DFT results

RbC4N5 (#14) by r2SCAN meta-GGA -> nearest-neighbour C–N distance 1.16 Å, NN N–N separation 1.32 Å, nearest-neighbour Rb–N distance 2.99 Å
FeSn2 (#12) by r2SCAN meta-GGA -> calculated fundamental gap including spin–orbit effects 0.00 eV
Bi2HfF11 (#72) by r2SCAN meta-GGA -> perceptual lightness L* 22, colour parameter a* 9, colour coordinate b* -5, chroma in the CIE L*a*b* colour space 10
CaInPuCl6 (P-31c) by r2SCAN+rVV10 -> mean atomic volume 31.6 Å^3/atom